* tetragonal LaNiRhSn2 (P4/nmm, no. 129), (001) biaxial strain, ε = -4.5%: DFT-r2SCAN strain along the (001) plane normal 5.508 %
* tetragonal ordered Ba0.25Sr0.75ZrO3 (P-42m, no. 111), (001) biaxial strain, ε = -0.5%: DFT-r2SCAN strain along the (001) plane normal 0.279 %
* tetragonal UIr2Ge2 (I4/mmm, no. 139), (001) biaxial strain, ε = +3%: DFT-PBEsol (remark: not the ground state) strain along the (001) plane normal -2.335 %
* Ta2WGe2 (P4/mbm), +3% biaxial strain in the (001) plane: DFT-r2SCAN strain along the (001) plane normal -3.164 %
* Y2ZrIr3 (P4/mmm), -2% biaxial strain in the (001) plane: DFT-r2SCAN strain along the (001) plane normal 1.591 %
* tetragonal PtPd3Ni4 (I4/mmm, no. 139), (001) biaxial strain, ε = +3%: DFT-PBEsol strain along the (001) plane normal -4.320 %
* Sc3CoPt2 (P4/mmm), -1.5% biaxial strain in the (001) plane: DFT-PBEsol strain along the (001) plane normal 2.042 %
* FeTi2Ga2 (P4/mbm), -3% biaxial strain in the (001) plane: DFT-PBEsol strain along the (001) plane normal 3.064 %
* tetragonal Cs2AuH5 (I4mm, no. 107), (001) biaxial strain, ε = -1%: DFT-HSE06 strain along the (001) plane normal 0.899 %
* tetragonal Hf5Zn3 (P4/mmm, no. 123), (001) biaxial strain, ε = -1%: DFT-r2SCAN strain along the (001) plane normal 1.439 %
* scheelite-type barium tungstate (I41/a, no. 88), (001) biaxial strain, ε = -1.5%: DFT-r2SCAN strain along the (001) plane normal 1.608 %
* Ag8Ni (I4/mmm), -1.5% biaxial strain in the (001) plane: DFT-r2SCAN strain along the (001) plane normal 2.584 %
* tetragonal PdNiAu6 (I4/mmm, no. 139), (001) biaxial strain, ε = -2%: DFT-r2SCAN strain along the (001) plane normal 3.710 %
* Ru3Ni2Cu (P4mm), -0.75% biaxial strain in the (001) plane: DFT-r2SCAN strain along the (001) plane normal 1.048 %
* tetragonal UMn2Ge2 (I4/mmm, no. 139), (001) biaxial strain, ε = +3.6%: DFT-PBEsol strain along the (001) plane normal -4.035 %
* tetragonal ordered Mg0.2Cd0.4Hg0.4Se (I-4m2, no. 119), (001) biaxial strain, ε = +0.8%: DFT-HSE06 strain along the (001) plane normal -1.128 %
* scheelite-type potassium pertechnetate, (001) biaxial strain, ε = -0.8%: DFT-PBEsol strain along the (001) plane normal 0.717 %
* tetragonal CoPt6Sn (P4/mmm, no. 123), (001) biaxial strain, ε = -1%: DFT-PBEsol strain along the (001) plane normal 1.303 %
* tetragonal ZrHg2Sb (I-4m2, no. 119), (001) biaxial strain, ε = -2.4%: DFT-r2SCAN strain along the (001) plane normal 2.302 %
* Pb4HgTe5 (I4/mmm), +2% biaxial strain in the (001) plane: DFT-r2SCAN strain along the (001) plane normal -0.563 %
* Cd4ZnSe5 (I-4), -3.6% biaxial strain in the (001) plane: DFT-HSE06 strain along the (001) plane normal 4.717 %
* K2NiF4-type strontium orthotitanate, (001) biaxial strain, ε = +1%: DFT-PBEsol strain along the (001) plane normal -0.651 %
* Cu2ZnO4 (I41/a), +2.4% biaxial strain in the (001) plane: DFT-r2SCAN strain along the (001) plane normal -2.463 %
* PdN2F14 (I4/m), +3% biaxial strain in the (001) plane: HSE06+D3 strain along the (001) plane normal -3.910 %